Simulation summary

The reaction O-GeH3* + NH3 → O-GeH2(NH2)* + H2 (co-reactant's ligand exchange; following O-H* + Ge2H6 → O-GeH3* + GeH4; the grafted Ge is bonded to one O of the surface; GeH3 = germyl) on α-cristobalite SiO₂(101) with a single-silanol density of 4.9 nm⁻² (1.63 nm² cell) was studied in RPBE//r²SCAN+rVV10 (remark: r2SCAN+rVV10 missed its lab check on barriers), where its activation barrier (from the adsorbed state) equals 2.02 eV, its transition-state energy (relative to the separated reactants) equals 1.68 eV and its reverse barrier (from the adsorbed products) equals 1.77 eV. Within HSE06-D3(BJ)//r²SCAN+rVV10, the etch step (*N)2(*NH)SiCl + HF(g) → (*N)(*NH)SiClF + *NH (HF breaking the Si-N back bond (to *N)) on β-Si3N4(0001) with 6.0 Cl and 6.0 NH per nm² (1.50 nm² cell) (remark: r2SCAN+rVV10 missed its lab check on barriers; a higher saddle may lie on the way) is found to have an activation barrier (from the adsorbed state) of 1.84 eV, a transition-state energy (relative to the separated reactants) of 1.68 eV and a reverse barrier of 1.45 eV. The etch step Cl2(g) → Cl (on the site's neighbour Si and the site's own Sn) + Cl (on the site's own Sn), with the surface's Si-Sn (the named bond) parted (the first reaction of Cl2 near the Sn-Si back bond of (*Si)2SnCl2; once the site has reacted with 1 Cl2; Sn in place of the reacting Si atom) on Si(100)-(2×1), with one Cl on each dimer atom (1.18 nm² cell) was studied in HSE06-D3(BJ)//r²SCAN+rVV10 (remark: r2SCAN+rVV10 missed its lab check on barriers; a higher saddle may lie on the way; another bond may react more easily; includes the strain of a crowded layer), where its activation barrier (from the adsorbed state) equals 1.05 eV, its transition-state energy (relative to the separated reactants) equals 0.81 eV, its reverse barrier equals 2.85 eV and its overall barrier (largest rise from any state to a later one) equals 1.05 eV. Within r²SCAN+rVV10, the etch step (*Ge)GeF3 + HCl(g) → *GeH + GeClF3(g) (HCl breaking the last Ge-Ge back bond; once the site has reacted with 2 HF) on (111) surface of germanium with every outermost atom terminated by a single hydrogen atom (1.25 nm² cell) (remark: this method missed its lab check on barriers) is found to have an activation barrier (from the adsorbed state) of 1.79 eV and a transition-state energy (relative to the separated reactants) of 1.47 eV.